Computed values

FeRhIr3B3 (Pmmm) | DFT (r2SCAN) | nearest neighbours (Ir–B): 2.11 Å | nearest neighbours (Rh–B): 2.19 Å | nearest neighbours (Fe–Rh): 2.71 Å | nearest neighbours (Fe–Ir): 2.77 Å
orthorhombic Ca₃Pd₂Al₉ (No. 71) | DFT (r2SCAN) | nearest neighbours (Pd–Al): 2.59 Å | nearest neighbours (Al–Al): 2.63 Å | nearest neighbours (Ca–Al): 3.13 Å
monoclinic YCu₁₁Ga (No. 12) | DFT (r2SCAN) | nearest neighbours (Cu–Cu): 2.39 Å | nearest neighbours (Cu–Ga): 2.39 Å | nearest neighbours (Y–Cu): 3.01 Å
Ca2Pt8P (Amm2) | DFT (r2SCAN) | nearest neighbours (Pt–P): 2.18 Å | nearest neighbours (Pt–Pt): 2.65 Å | nearest neighbours (Ca–Pt): 3.01 Å
filled skutterudite LaOs₄P₁₂ (No. 204) | DFT (r2SCAN) | nearest neighbours (P–P): 2.31 Å | nearest neighbours (Os–P): 2.37 Å | nearest neighbours (La–P): 3.12 Å
tetragonal Ag₂MnAlS₄ (No. 82) | DFT (r2SCAN) | nearest neighbours (Al–S): 2.26 Å | nearest neighbours (Mn–S): 2.35 Å | nearest neighbours (Ag–S): 2.53 Å
tetragonal Ca₂AgZn₃Al₄ (No. 115) | DFT (r2SCAN) | nearest neighbours (Zn–Al): 2.50 Å | nearest neighbours (Ag–Al): 2.58 Å | nearest neighbours (Ca–Zn): 3.21 Å
tetragonal Na₂AgNbSe₄ (No. 121) | DFT (r2SCAN) | nearest neighbours (Nb–Se): 2.43 Å | nearest neighbours (Ag–Se): 2.72 Å | nearest neighbours (Na–Se): 3.16 Å
monoclinic Mg₁₆PtAl₁₂ (No. 8) | DFT (r2SCAN) | nearest neighbours (Pt–Al): 2.57 Å | nearest neighbours (Al–Al): 2.64 Å | nearest neighbours (Mg–Pt): 2.77 Å | nearest neighbours (Mg–Al): 2.82 Å | nearest neighbours (Mg–Mg): 2.97 Å
hexagonal Hg₃AsS₄Cl (No. 186) | DFT (r2SCAN) | nearest neighbours (As–S): 2.28 Å | nearest neighbours (Hg–S): 2.47 Å | nearest neighbours (Hg–Cl): 2.95 Å
monoclinic La₇CoPt₄ (No. 8) | DFT (r2SCAN) | nearest neighbours (La–Co): 2.77 Å | nearest neighbours (La–Pt): 2.92 Å
rhombohedral Ca₂LaIr₉ (No. 166) | DFT (r2SCAN) | nearest neighbours (Ir–Ir): 2.62 Å | nearest neighbours (La–Ir): 3.08 Å | nearest neighbours (Ca–Ir): 3.09 Å
orthorhombic CsRbPtS₂ (No. 44) | r2SCAN+rVV10 | nearest neighbours (Pt–S): 2.38 Å | nearest neighbours (Cs–S): 3.42 Å | nearest neighbours (Rb–S): 3.44 Å
hexagonal tungsten bronze FeF₃ | r2SCAN+U | nearest neighbours (Fe–F): 1.93 Å
Mg3Rh4Al (P4/mmm) | DFT (r2SCAN) | nearest neighbours (Rh–Al): 2.58 Å | nearest neighbours (Mg–Rh): 2.66 Å
orthorhombic MgRh₃ (No. 44) | DFT (r2SCAN) | nearest neighbours (Mg–Rh): 2.64 Å | nearest neighbours (Rh–Rh): 2.67 Å
AmB4O7 (Pmn21) | DFT (r2SCAN) | nearest neighbours (B–O): 1.42 Å | nearest neighbours (Am–O): 2.56 Å
Al2PuAmO6 (Cm) | DFT (r2SCAN) | nearest neighbours (Al–O): 1.88 Å | nearest neighbours (Pu–O): 2.42 Å | nearest neighbours (Am–O): 2.45 Å
Fe3CoAs4 (Pm) | DFT (r2SCAN) | nearest neighbours (Fe–As): 2.34 Å | nearest neighbours (Co–As): 2.35 Å
tetragonal Co₂PdPtSi₂ (No. 99) | DFT (r2SCAN) | nearest neighbours (Co–Si): 2.26 Å | nearest neighbours (Pd–Si): 2.37 Å | nearest neighbours (Pt–Si): 2.39 Å
monoclinic KLiCeS₃ (No. 11) | r2SCAN+rVV10 | nearest neighbours (Li–S): 2.40 Å | nearest neighbours (Ce–S): 2.63 Å | nearest neighbours (K–S): 3.28 Å
orthorhombic RaCuCmSe₃ (No. 63) | r2SCAN+rVV10 | nearest neighbours (Cu–Se): 2.46 Å | nearest neighbours (Cm–Se): 2.85 Å | nearest neighbours (Ra–Se): 3.33 Å
triclinic Ni₂RhTe₄ (No. 2) | DFT (r2SCAN) | nearest neighbours (Ni–Te): 2.51 Å | nearest neighbours (Rh–Te): 2.66 Å
rhombohedral RbSeF₆ (No. 166) | DFT (r2SCAN) | nearest neighbours (Se–F): 1.83 Å | nearest neighbours (Rb–F): 2.97 Å
tetragonal TaFe₂Pd₉ (No. 123) | DFT (r2SCAN) | nearest neighbours (Fe–Pd): 2.69 Å | nearest neighbours (Pd–Pd): 2.74 Å | nearest neighbours (Ta–Pd): 2.74 Å
NaCuTiSe3 (P21/m) | DFT (r2SCAN) | nearest neighbours (Cu–Se): 2.37 Å | nearest neighbours (Ti–Se): 2.51 Å | nearest neighbours (Na–Se): 2.98 Å
Mg3Ag4Zn2In2 (P-3m1) | DFT (r2SCAN) | nearest neighbours (Ag–Zn): 2.63 Å | nearest neighbours (Mg–Ag): 2.74 Å | nearest neighbours (Ag–In): 2.81 Å | nearest neighbours (Mg–Zn): 2.84 Å
RuPdZnSn (Pmmm) | DFT (r2SCAN) | nearest neighbours (Pd–Zn): 2.69 Å | nearest neighbours (Ru–Sn): 2.69 Å
tetragonal LaPd₄Cu₂ (No. 139) | DFT (r2SCAN) | nearest neighbours (Cu–Cu): 2.62 Å | nearest neighbours (Pd–Pd): 2.70 Å | nearest neighbours (La–Pd): 2.80 Å
cubic Sc₄Rh₇Sn₆ (No. 229) | DFT (r2SCAN) | nearest neighbours (Rh–Sn): 2.66 Å | nearest neighbours (Sc–Rh): 3.01 Å
monoclinic C₆H₁₈I₆N₂Pb (No. 14) | r2SCAN+rVV10 | nearest neighbours (N–H): 1.03 Å | nearest neighbours (H–C): 1.09 Å | nearest neighbours (C–I): 2.17 Å | nearest neighbours (H–I): 2.55 Å | nearest neighbours (Pb–I): 3.20 Å
orthorhombic Rb₂SrCuCl₅ (No. 36) | r2SCAN+rVV10 | nearest neighbours (Cu–Cl): 2.27 Å | nearest neighbours (Sr–Cl): 2.81 Å | nearest neighbours (Rb–Cl): 3.19 Å